Calculated properties

La3P2(11-20) surface (R-3m, no. 166) (4.1 Å film) was studied in r2SCAN meta-GGA, where its N(E) within ~0.2 eV of E_F equals 1.157 states/eV per atom.
A sheet of NbW2S3Te3 (Cm) (3 layers) was studied in optB86b-vdW, where its N(E) within ~0.2 eV of E_F equals 0.422 states/eV per atom.